DFT (r2SCAN) gives tetragonal TiMn2Ge2 in I4/mmm a computed bandgap of 0.00 eV.
hybrid DFT (HSE06) predicts that As2SeS2 in C2 has a computed bandgap of 1.60 eV. Measurements on As2SeS2 (amorphous) find an optical gap of 1.79 eV (298 K, photon energy where absorption coefficient is about 8 cm-1, optical transmission).